r²SCAN+rVV10 gives Al2AsP (P-4m2) a density of 3.08 g/cm³, an energy above competing phases of 6 meV/atom and a cohesive energy of 4.19 eV/atom.
r²SCAN gives tetragonal BaMg$_{4}$Sn$_{2}$ (P4$_{2}$/mnm) a density of 4.06 g/cm³, an energy above competing phases of 19 meV/atom, a cohesive energy of 2.60 eV/atom and a states at Fermi level of 0.40 per eV per atom.
vdW-DF-cx gives tetragonal LaNbSi (P4/nmm) a density of 6.46 g/cm³, an energy above competing phases of 43 meV/atom and a states at Fermi level of 0.67 per eV per atom.
r²SCAN predicts that KGe (I41/acd) has a density of 2.97 g/cm³, an energy above competing phases of 10 meV/atom and a cohesive energy of 2.64 eV/atom. As measured, KGe (cubic, P-43n) has a density of 2.85 g/cm³ (X-ray density).
r²SCAN predicts that hexagonal Co$_{2}$Si$_{3}$ (P6$_{3}$/mmc) has a density of 5.36 g/cm³, an energy above competing phases of 155 meV/atom, a cohesive energy of 4.97 eV/atom and a states at Fermi level of 0.37 per eV per atom.
r²SCAN gives orthorhombic Er$_{4}$HgS$_{2}$ (Cmcm) a density of 9.39 g/cm³, an energy above competing phases of 0 meV/atom and a states at Fermi level of 0.57 per eV per atom.
r²SCAN+rVV10 predicts that monoclinic ZnIn$_{2}$SeS$_{3}$ (P2/m) has a density of 4.70 g/cm³, an energy above competing phases of 15 meV/atom and a cohesive energy of 3.50 eV/atom.
HSE gives hexagonal TmGaO$_{3}$ (P6$_{3}$cm) a density of 8.03 g/cm³ and an energy above competing phases of 14 meV/atom.
r²SCAN predicts that α-NbO$_{2}$ (I4$_{1}$/a) has a density of 5.88 g/cm³, an energy above competing phases of -20 meV/atom and a cohesive energy of 6.83 eV/atom. In the lab, it shows a density of 5.9 g/cm³ (single crystal, 293 K) and a cohesive energy of 6.9272 eV per atom (tetragonal, 0 K).
vdW-DF3-opt2 gives Mg4ZnO5 (C2/m) a density of 4.24 g/cm³ and an energy above competing phases of 21 meV/atom.
r²SCAN gives triclinic HfZr$_{3}$O (P$\bar{1}$) a density of 8.22 g/cm³, an energy above competing phases of 11 meV/atom, a cohesive energy of 6.46 eV/atom and a states at Fermi level of 0.46 per eV per atom.
r²SCAN gives rhombohedral Ag$_{6}$TcF$_{12}$ (R$\bar{3}$) a density of 5.66 g/cm³, an energy above competing phases of -5 meV/atom, a cohesive energy of 3.37 eV/atom and a states at Fermi level of 0.40 per eV per atom.
r²SCAN+rVV10 predicts that orthorhombic KAlSb$_{4}$ (Pnma) has a density of 4.66 g/cm³, an energy above competing phases of -20 meV/atom and a cohesive energy of 2.95 eV/atom.
r²SCAN+rVV10 predicts that orthorhombic Tb$_{3}$As$_{2}$S (Immm) has a density of 7.79 g/cm³, an energy above competing phases of -5 meV/atom and a states at Fermi level of 0.24 per eV per atom.
r²SCAN predicts that Li3BiO4 (Pnma) has a density of 4.94 g/cm³, an energy above competing phases of 53 meV/atom and a cohesive energy of 3.92 eV/atom.
r²SCAN+rVV10 predicts that triclinic Bi$_{4}$O$_{7}$ (P$\bar{1}$) has a density of 9.32 g/cm³, an energy above competing phases of -9 meV/atom and a cohesive energy of 4.00 eV/atom.